Simulation summary

We ran r²SCAN+rVV10 on layered hexagonal (held flat) AlN with Si on 6.25% of the cation sites and compensating vacancies on 2.08% of the cation sites (clamped to the wurtzite phase's (0001) plane at -1% biaxial strain, one quasi-random Al44Si3N48 cell) (remark: not checked against measurements) and found that its energy referenced to the wurtzite film is 480.6 meV per formula unit.

We ran r²SCAN+rVV10 on layered hexagonal (held flat) AlN with Zn on 16.7% of the cation sites and Zr on 16.7% of the cation sites (clamped to the wurtzite phase's (0001) plane at 0% biaxial strain, one quasi-random Al32Zn8Zr8N48 cell) (remark: not checked against measurements) and found that its energy referenced to the wurtzite film is 312.3 meV per formula unit.

When (Zn, Si) co-doped layered hexagonal AlN with 16.7% Zn and 16.7% Si on the cation sites, layers held flat (wz (0001) in-plane lattice, ε_∥ = 0%, 1 SQS, Al32Zn8Si8N48) is calculated with GGA-PBEsol (remark: not checked against measurements), the energy referenced to the wurtzite film is 470.1 meV per formula unit.